{"compound": "LaAlSiS5", "space_group": "P31", "method": "r²SCAN+rVV10", "density [g/cm³]": 3.23, "energy above competing phases [meV/atom]": 71, "cohesive energy [eV/atom]": 4.96}
{"compound": "calcite-type ferric borate", "method": "r²SCAN+U+rVV10", "density [g/cm³]": 4.26, "energy above competing phases [meV/atom]": -24, "observed": "density = 4.28 g/cm³ (trigonal, 298 K, X-ray density)"}
{"compound": "Rb6BaI8", "space_group": "Fm-3m", "method": "r2SCAN", "density [g/cm³]": 3.40, "energy above competing phases [meV/atom]": 13, "cohesive energy [eV/atom]": 2.90}
{"compound": "Ca2La4Ni3N6", "space_group": "I4mm", "method": "r2SCAN", "density [g/cm³]": 5.93, "energy above competing phases [meV/atom]": 20, "cohesive energy [eV/atom]": 5.28}
{"compound": "V3Mn4Ga", "space_group": "Im-3m", "method": "r2SCAN", "density [g/cm³]": 6.81, "energy above competing phases [meV/atom]": -5, "cohesive energy [eV/atom]": 3.99, "states at Fermi level [per eV per atom]": 0.36}
{"compound": "TiO(SO3)", "space_group": "P21/c", "method": "r2SCAN", "density [g/cm³]": 3.01, "energy above competing phases [meV/atom]": 100, "cohesive energy [eV/atom]": 5.35}
{"compound": "Si3S4", "space_group": "P6222", "method": "r²SCAN+rVV10", "density [g/cm³]": 1.37, "energy above competing phases [meV/atom]": 131, "cohesive energy [eV/atom]": 4.34}
{"compound": "CrRh3O6", "space_group": "P21/c", "method": "r²SCAN+U", "density [g/cm³]": 7.47, "energy above competing phases [meV/atom]": 3}
{"compound": "CuPdTe3", "space_group": "P4/nmm", "method": "r²SCAN+rVV10", "density [g/cm³]": 7.70, "energy above competing phases [meV/atom]": 126, "cohesive energy [eV/atom]": 3.33, "states at Fermi level [per eV per atom]": 0.48}
{"compound": "Ir2MoO7", "space_group": "P21/c", "method": "r²SCAN+rVV10", "density [g/cm³]": 8.60, "energy above competing phases [meV/atom]": 61, "cohesive energy [eV/atom]": 5.48, "states at Fermi level [per eV per atom]": 0.27}
{"compound": "MgReN3", "space_group": "C2/c", "method": "r2SCAN", "density [g/cm³]": 6.25, "cohesive energy [eV/atom]": 5.13}
{"compound": "Y4Sc5Zr2Rh9B16", "space_group": "P6/mmm", "method": "PBEsol", "density [g/cm³]": 6.93, "energy above competing phases [meV/atom]": 40, "states at Fermi level [per eV per atom]": 0.41}